First-principles data

crystal, case, functional, remark, quadrupole coupling eQVzz/h of ¹¹⁵In [MHz], net spin on the atom (in its Voronoi cell) [electrons]
c-In2O3, "oxygen-site carbon complexed with oxygen-site fluorine, charge 0, spin 1/2, about C1 symmetry, nucleus: In with 5 O at 2.15 to 2.33 Å and 1 C at 2.21 Å, 2.21 Å from the atom with the most spin", r2SCAN on HSE06 geometries, this charge is never the stable one, -157, 0.013